{"compound": "TiSi4C5", "space_group": "Imm2, #44", "method": "PET-OMAD-S (machine-learned potential)", "ΔHf [eV atom⁻¹]": -0.16}
{"compound": "NbV5Ir2", "space_group": "P-4m2, #115", "method": "DFT-PBEsol", "ΔHf [eV atom⁻¹]": -0.45}
{"compound": "Fr2Na3Br2Cl3", "space_group": "Cm, #8", "method": "OFR2", "ΔHf [eV atom⁻¹]": -1.89}
{"compound": "Na2Te", "space_group": "P4/nmm, #129", "method": "DFT (LDA)", "ΔHf [eV atom⁻¹]": -0.88, "experiment": "Na2Te (Fm-3m): formation enthalpy = -349.4 kJ/mol, or -1.207 eV/atom (298 K)"}
{"compound": "ordered PbS0.4Se0.6", "space_group": "I4/mmm, #139", "method": "DFT-HSE06", "ΔHf [eV atom⁻¹]": -0.59}
{"compound": "Zr2NbMoN4", "space_group": "Pmm2, #25", "method": "DFT (LDA)", "remark": "doubtful: it includes the strain energy of another functional's geometry", "ΔHf [eV atom⁻¹]": -1.80}
{"compound": "Cu2Al2S3Te", "space_group": "C2", "method": "PET-MAD-S 1.6 (machine-learned potential)", "ΔHf [eV atom⁻¹]": -0.81}
{"compound": "CaPdAg4", "space_group": "F-43m", "method": "OFR2", "ΔHf [eV atom⁻¹]": -0.17}
{"compound": "Cu2Tl2STe3", "space_group": "C2", "method": "mBEEF", "remark": "doubtful: it includes the strain energy of another functional's geometry", "ΔHf [eV atom⁻¹]": -0.21}
{"compound": "NbV2C", "space_group": "Cmcm, #63", "method": "vdW-DF3-opt1", "ΔHf [eV atom⁻¹]": -0.42}
{"compound": "ZrTiMoN3", "space_group": "P312, #149", "method": "SCAN", "ΔHf [eV atom⁻¹]": -1.28}
{"compound": "ordered Ba0.5Ca0.5S", "space_group": "P63/mmc, #194", "method": "N12", "ΔHf [eV atom⁻¹]": -1.93}
{"compound": "Hf2ZrTiN4", "space_group": "P-6m2", "method": "DFT-HSE06", "ΔHf [eV atom⁻¹]": -1.72}
{"compound": "GaAlPBi", "space_group": "P-4m2", "method": "PET-OMAD-S (machine-learned potential)", "ΔHf [eV atom⁻¹]": -0.10}
{"compound": "InGa5P3Bi3", "space_group": "P3m1, #156", "method": "vdW-DF3-opt2", "remark": "doubtful: it includes the strain energy of another functional's geometry", "ΔHf [eV atom⁻¹]": 0.00}
{"compound": "HfNb3N4", "space_group": "I4/mmm", "method": "DFT-PBEsol", "ΔHf [eV atom⁻¹]": -1.34}